Calculated properties

According to PBE+D3(BJ), Al2SeS in P-6m2 has a direction-averaged hole mass mh (harmonic mean) of 0.512 m0.

According to vdW-DF-cx, RhCo2 in P-3m1 has an atomic volume of 11.8 Å³/atom.

According to PET-OMAD-S (machine-learned potential), Pb2SiC in P-6m2 (remark: doubtful: it includes the strain energy of another functional's geometry) has a formation enthalpy of 2.13 eV/atom.

At the GGA-PBEsol level, ZnN2O6 in Pa-3 (-1.5% uniaxial strain along [111]) (remark: doubtful) shows a direction-averaged hole mass mh (harmonic mean) of 3.331 m0.

At the HSE level, a two-dimensional crystal of InGaS2 (remark: doubtful) shows an ionisation energy of 7.01 eV.

At the MACE-MPA-0 (machine-learned potential) level, SnPbSi6 in R3m shows a modulus of rigidity (Hill average) of 23.54 GPa, a modulus of elasticity (Hill average) of 62.52 GPa, an elastic tensor component C11 of 99.48 GPa, an elastic tensor component C12 of 53.79 GPa, an elastic tensor component C13 of 36.82 GPa and an elastic tensor component C33 of 93.33 GPa.

At the MACE-MPA-0 (machine-learned potential) level, ScPb2NbO6 in Pmm2 (+1.6% uniaxial strain along [010]) shows an E_strain of 1.654 meV per atom and a tension-positive uniaxial stress of 2.292 GPa.

At the SCAN level, Fe2Co3Ni3 in P-4m2 shows an electronic DOS in a window of about ±0.2 eV centered on the Fermi energy of 0.639 states/eV per atom, a spin polarization ratio near the Fermi energy of -54.18 % and a maximum site-projected spin moment of 3.039 μ_B.

At the GGA-PBEsol level, TaNiAl2 in I-4m2 shows a DOS at the Fermi level of 0.740 states/eV per atom and a ⟨vF⟩ of 3.361 10⁵ m/s.

In the lab, YAlO3 (Pnma) shows a formation enthalpy of -1813.4 kJ/mol (perovskite, 298 K). According to AM05, YAlO3 in Pnma (remark: doubtful: it includes the strain energy of another functional's geometry) has a formation enthalpy of -3.37 eV/atom.

According to r²SCAN, Ti3V2Si3 in P63/mcm (+1.5% biaxial strain in the (10-10) plane) has an electronic DOS in a window of about ±0.4 eV centered on the Fermi energy of 0.633 states/eV per atom, an E_strain of 5.825 meV per atom and a ⟨σ∥⟩ (tension positive) of 4.611 GPa.

According to vdW-DF-C09, Sc3In2N5 in R-3m (+2% uniaxial strain along [0001], other dimensions held) has a CBM effective mass of 0.36 m0.

At the GGA-PBE level, Mn3Ir in P63/mmc (+5.4% shear strain between [1-100] and [0001]) shows an avg. NN distance rNN of 2.426 angstrom, a minimum first-shell distance around Ir of 2.514 angstrom and a d_max from Ir to its first coordination shell of 2.632 angstrom.

According to r²SCAN+D3(BJ), BiGaSe2Te in P3m1 has an a-axis length of 4.017 angstrom, a cell parameter along the c axis of 29.03 angstrom, a density ρ of 6.929 g/cm3, an avg. NN distance rNN of 2.800 angstrom, a minimum first-shell distance around Ga of 2.584 angstrom and a d_max from Ga to its first coordination shell of 2.899 angstrom.

According to rev-vdW-DF2, Mo3WS8 in Imm2 has an atomic volume of 17.9 Å³/atom.

According to GGA-PBEsol, Mn2PtGa in Pmmm (+1% uniaxial strain along [010]) has an a-axis length of 2.740 angstrom, a b of 3.793 angstrom, a cell parameter along the c axis of 5.229 angstrom, a density ρ of 11.45 g/cm3, an avg. NN distance rNN of 2.611 angstrom and a minimum first-shell distance around Mn of 2.608 angstrom.

According to GGA-PBE, InGaAlP3 in P3m1 (+1.5% shear strain between [0001] and [11-20]) has an E_strain of 0.575 meV per atom and a shear stress τ of 0.542 GPa.

At the GGA-PBEsol level, LiBGeO4 in I-4 (+1.2% biaxial strain in the (001) plane) (remark: doubtful) shows a direction-averaged hole mass mh (harmonic mean) of 4.251 m0.

According to GGA-PBEsol, Pt4Ni4Pd3Si5 in Pm (+0.75% shear strain between [010] and [001]) has an electronic DOS in a window of about ±0.4 eV centered on the Fermi energy of 0.493 states/eV per atom, an E_strain of 0.175 meV per atom and a shear stress τ of 0.551 GPa.

At the SevenNet-0 (machine-learned potential) level, Au6BSi2 in P-62m shows an atomic volume of 17.5 Å³/atom.

At the GGA-PBEsol level, Al4GaN5 in R3m (+1.6% biaxial strain in the (0001) plane) shows an atomic volume of 10.9 Å³/atom.

According to r²SCAN, WGeSi2O8 in Pmmm has a formation enthalpy of -2.26 eV/atom.

According to DFT-LDA, ScYN2 in P4/mmm has an elastic tensor component C44 of 144.0 GPa.

According to PET-OMAD-S (machine-learned potential), PbSnHf2O6 in P4/mmm (at 6 GPa) has an atomic volume of 13.4 Å³/atom.

According to MACE-MPA-0 (machine-learned potential), tetragonal PbTiO3 in P4mm (+1.5% uniaxial strain along [110]) has an E_strain of 1.762 meV per atom and a tension-positive uniaxial stress of 2.614 GPa.

At the SevenNet-l3i5 (machine-learned potential) level, CoPd2Si6 in P-3m1 (remark: doubtful: it relaxed to a cell whose proportions differ from the given one's by over 8%) shows an incompressibility of 129 GPa.

At the r²SCAN level, TiCoCu2 in P4mm (+1% biaxial strain in the (001) plane) shows a DOS at the Fermi level of 0.454 states/eV per atom and a ⟨vF⟩ of 3.507 10⁵ m/s.

At the DFT-LDA level, PbGe2Se3 in P-3m1 (-0.8% biaxial strain in the (0001) plane) shows an E_strain of 1.000 meV per atom and a ⟨σ∥⟩ (tension positive) of -0.878 GPa.

According to GGA-PBE, Ag2In in R-3m (remark: doubtful: it includes the strain energy of another functional's geometry) has a formation enthalpy of 0.05 eV/atom.

At the MACE-MPA-0 (machine-learned potential) level, Hf4WSi5 in R-3m (at 6 GPa) shows an atomic volume of 17.4 Å³/atom.

At the GGA-PBEsol level, CrTaO4 in Pmn21 (spins ferromagnetic) shows an a-axis length of 3.032 angstrom, a b of 9.926 angstrom, a cell parameter along the c axis of 4.704 angstrom, a density ρ of 6.967 g/cm3 and an avg. NN distance rNN of 1.907 angstrom.

According to GGA-PBEsol, Cs3BiSbCl9 in P3m1 has a formation enthalpy of -1.63 eV/atom.